LaAgGe₂Al [I4̄m2] was studied in PET-OMat-S (machine-learned potential), where its VRH shear modulus G equals 25.31 GPa, its polycrystalline Young's modulus (Hill) equals 68.25 GPa, its C11 equals 126.5 GPa, its C12 equals 48.86 GPa, its C13 equals 57.36 GPa and its C33 equals 98.31 GPa.
Ta₂FeIr₂CoAl₂ [P4̄m2] was studied in MACE-MPA-0 (machine-learned potential) (remark: doubtful: it relaxed to a cell whose proportions differ from the given one's by over 8%), where its VRH shear modulus G equals 51.26 GPa, its polycrystalline Young's modulus (Hill) equals 142.7 GPa, its C11 equals 356.9 GPa, its C12 equals 162.3 GPa, its C13 equals 227.5 GPa and its C33 equals 212.8 GPa.
Within SevenNet-0 (machine-learned potential), RuBi₂O₆ [C2/m] is found to have a VRH shear modulus G of 34.57 GPa, a polycrystalline Young's modulus (Hill) of 90.65 GPa, a ν_H of 0.311, a polycrystalline longitudinal elastic wave velocity v_l of 3.934 km s⁻¹, a transverse sound velocity v_t of the polycrystalline aggregate of 2.059 km s⁻¹ and a Debye temperature from elastic constants of 285.1 K.
Gd3In5O12 [Ia-3d] was studied in PBEsol, where its VRH shear modulus G equals 53.45 GPa, its polycrystalline Young's modulus (Hill) equals 141.9 GPa, its C11 equals 204.8 GPa, its C12 equals 102.7 GPa, its C44 equals 55.12 GPa and its maximum spin magnetic moment on a single atom equals 6.897 μB.
Sc₃Ir₄Zn [R3̄m] was studied in PET-OMat-S (machine-learned potential), where its VRH shear modulus G equals 63.75 GPa, its polycrystalline Young's modulus (Hill) equals 169.4 GPa, its C11 equals 262.1 GPa, its C12 equals 122.5 GPa, its C13 equals 110.0 GPa and its C33 equals 273.3 GPa.
Al₄W₂Mo₃ [P3̄m1] was studied in EAM (force field), where its VRH shear modulus G equals 60.97 GPa, its polycrystalline Young's modulus (Hill) equals 163.5 GPa, its C11 equals 259.0 GPa, its C12 equals 129.9 GPa, its C13 equals 122.3 GPa and its C33 equals 272.3 GPa.
Within r2SCAN, Pb₂LaBiO₆ [C2/m] is found to have a VRH shear modulus G of 40.11 GPa, a polycrystalline Young's modulus (Hill) of 104.0 GPa, a ν_H of 0.296 and a polycrystalline longitudinal elastic wave velocity v_l of 4.006 km s⁻¹.
Within MACE-MPA-0 (machine-learned potential), MoRuCo [P2₁/m] is found to have a VRH shear modulus G of 103.3 GPa, a polycrystalline Young's modulus (Hill) of 273.4 GPa, a ν_H of 0.324, a polycrystalline longitudinal elastic wave velocity v_l of 6.096 km s⁻¹, a transverse sound velocity v_t of the polycrystalline aggregate of 3.112 km s⁻¹ and a Debye temperature from elastic constants of 438.3 K.
Within SevenNet-l3i5 (machine-learned potential), LuCu₆N₈ [Fm3̄m] is found to have a VRH shear modulus G of 16.73 GPa, a polycrystalline Young's modulus (Hill) of 48.25 GPa, a C11 of 150.1 GPa, a C12 of 133.2 GPa, a C44 of 26.33 GPa and a ν_H of 0.442.
Ti₆Ge₂Pt [P6̄2m] was studied in PET-MAD-S 1.6 (machine-learned potential), where its VRH shear modulus G equals 62.74 GPa, its polycrystalline Young's modulus (Hill) equals 162.2 GPa, its C11 equals 219.8 GPa, its C12 equals 88.72 GPa, its C13 equals 103.5 GPa and its C33 equals 155.3 GPa.
Within MACE-MPA-0 (machine-learned potential), Zr₆PtAl₂ [P6̄2m] is found to have a VRH shear modulus G of 42.98 GPa, a polycrystalline Young's modulus (Hill) of 114.6 GPa, a C11 of 171.7 GPa, a C12 of 80.22 GPa, a C13 of 97.90 GPa and a C33 of 137.2 GPa.
Within PET-OMAD-S (machine-learned potential), Ca2Pt2GaSn3 [Cm] is found to have a VRH shear modulus G of 34.19 GPa, a polycrystalline Young's modulus (Hill) of 88.38 GPa, a ν_H of 0.293, a polycrystalline longitudinal elastic wave velocity v_l of 3.659 km s⁻¹, a transverse sound velocity v_t of the polycrystalline aggregate of 1.981 km s⁻¹ and a Debye temperature from elastic constants of 237.2 K.